First-principles data

Within PBEsol, LiBa2NTe [P4/mmm] is found to have a density of electronic states g(E) within roughly 0.2 eV on either side of the Fermi level of 0.243 states/eV per atom, a Hill-averaged shear modulus G_H of 28.16 GPa, a Hill Young's modulus E_H of 69.60 GPa, a c11 of 87.91 GPa, a c12 of 28.11 GPa and a c13 of 25.51 GPa.
LaSc2Ga3 [P4/mmm] (+0.8% biaxial strain in the (001) plane) was studied in HSE06, where its density of electronic states g(E) within roughly 0.2 eV on either side of the Fermi level equals 0.372 states/eV per atom, its E(ε) − E(0) equals 1.057 meV/atom and its avg. in-plane stress (+ = tension) equals 0.883 GPa.
Within AM05, Ti3HfC3N [Amm2] (on the lattice of Ti3NbC3N) is found to have a density of electronic states g(E) within roughly 0.2 eV on either side of the Fermi level of 0.227 states/eV per atom.
Within r2SCAN, EuSnSeTe [R-3m] is found to have a density of electronic states g(E) within roughly 0.2 eV on either side of the Fermi level of 0.856 states/eV per atom, a degree of spin polarisation around E_F of 98.27 %, a Hill-averaged shear modulus G_H of 25.17 GPa, a Hill Young's modulus E_H of 63.52 GPa, a c11 of 74.15 GPa and a c12 of 24.38 GPa.
MoSi2-type Ti2Zn [I4/mmm] was studied in MS0, where its density of electronic states g(E) within roughly 0.2 eV on either side of the Fermi level equals 0.831 states/eV per atom and its ⟨v_F⟩ equals 3.070 10⁵ m/s.
the Mn-Au compound MnAu5 [Cmmm] (lattice fixed to that of MnPd5) was studied in MVS, where its density of electronic states g(E) within roughly 0.2 eV on either side of the Fermi level equals 0.307 states/eV per atom, its degree of spin polarisation around E_F equals -19.54 % and its largest local magnetic moment (spin contribution) equals 4.153 μ_B.
the Cd-Pt-Ag compound Cd2PtAg [P4/mmm] (lattice fixed to that of Mg2PtAg) was studied in LDA+SOC, where its density of electronic states g(E) within roughly 0.2 eV on either side of the Fermi level equals 0.362 states/eV per atom.
HfNiCuIn [F-43m] (-3% biaxial strain in the (001) plane, other dimensions held) was studied in optB86b-vdW, where its density of electronic states g(E) within roughly 0.2 eV on either side of the Fermi level equals 0.397 states/eV per atom, its ⟨v_F⟩ equals 4.423 10⁵ m/s, its E(ε) − E(0) equals 29.40 meV/atom and its avg. in-plane stress (+ = tension) equals -10.78 GPa.
Within optB88-vdW, the Nb-W-Mo compound Nb3W2Mo [P2/m] is found to have a density of electronic states g(E) within roughly 0.2 eV on either side of the Fermi level of 0.610 states/eV per atom.
InAl3N2Sb2 [R3m] was studied in PBEsol, where its density of electronic states g(E) within roughly 0.2 eV on either side of the Fermi level equals 0.323 states/eV per atom, its c11 equals 45.07 GPa, its c12 equals 38.35 GPa, its c13 equals 78.56 GPa, its c33 equals 126.6 GPa and its c44 equals 1.68 GPa.
Within PBEsol, Sn2SiGe3 [P3m1] is found to have a density of electronic states g(E) within roughly 0.2 eV on either side of the Fermi level of 0.063 states/eV per atom, a Hill-averaged shear modulus G_H of 35.06 GPa, a Hill Young's modulus E_H of 87.81 GPa, a c11 of 107.9 GPa, a c12 of 36.74 GPa and a c13 of 30.31 GPa.
the Mn-Co-Zn compound MnCoZn4 [P4/mmm] (uniaxial strain ε = -2% along [100]) was studied in r2SCAN, where its density of electronic states g(E) within roughly 0.2 eV on either side of the Fermi level equals 0.522 states/eV per atom, its degree of spin polarisation around E_F equals -48.80 % and its largest local magnetic moment (spin contribution) equals 3.941 μ_B.
Within WC, hafnium tantalum boride (HfTaB4) [Pmmm] is found to have a density of electronic states g(E) within roughly 0.2 eV on either side of the Fermi level of 0.233 states/eV per atom.
molybdenum carbide (MoC) [Cmcm] was studied in HSE12, where its density of electronic states g(E) within roughly 0.2 eV on either side of the Fermi level equals 0.352 states/eV per atom and its ⟨v_F⟩ equals 7.895 10⁵ m/s.
Within HSE06+D3(BJ), TiMoSSe3 [P3m1] is found to have a density of electronic states g(E) within roughly 0.2 eV on either side of the Fermi level of 0.146 states/eV per atom.
EuAg2Zn2 [I4/mmm] (on the lattice of CaAg2Zn2) was studied in PBEsol (remark: doubtful), where its density of electronic states g(E) within roughly 0.2 eV on either side of the Fermi level equals 1.033 states/eV per atom.
SrZn3Ga [I4mm] was studied in PBEsol, where its density of electronic states g(E) within roughly 0.2 eV on either side of the Fermi level equals 0.436 states/eV per atom.
the Ca-Ga-Al compound CaGa3Al [I4mm] (at 2 GPa) was studied in PBEsol, where its density of electronic states g(E) within roughly 0.2 eV on either side of the Fermi level equals 0.184 states/eV per atom.
Within LDA, the Hf-Pt-Ni-Ga compound HfPtNiGa [F-43m] is found to have a density of electronic states g(E) within roughly 0.2 eV on either side of the Fermi level of 0.627 states/eV per atom and a ⟨v_F⟩ of 4.349 10⁵ m/s.
Within MS-PBEl, the Ta-Ti-Au compound TaTi3Au2 [Amm2] is found to have a density of electronic states g(E) within roughly 0.2 eV on either side of the Fermi level of 0.950 states/eV per atom.
Within rVV10, niobium zinc carbide (Nb2ZnC) [P63/mmc] is found to have a density of electronic states g(E) within roughly 0.2 eV on either side of the Fermi level of 0.389 states/eV per atom.
Within mBEEF, gallium aluminum oxide (GaAlO2) [R-3m] (uniaxial strain ε = -2.4% along [1-100]) is found to have a density of electronic states g(E) within roughly 0.2 eV on either side of the Fermi level of 0.021 states/eV per atom, an E(ε) − E(0) of 5.879 meV/atom and a longitudinal stress in uniaxial tension (+) or compression (−) of -8.498 GPa.
HgGaSSe [R3m] was studied in optB88-vdW, where its density of electronic states g(E) within roughly 0.2 eV on either side of the Fermi level equals 0.571 states/eV per atom.
β-W-type Nb3In was studied in HSE06, where its density of electronic states g(E) within roughly 0.2 eV on either side of the Fermi level equals 1.243 states/eV per atom.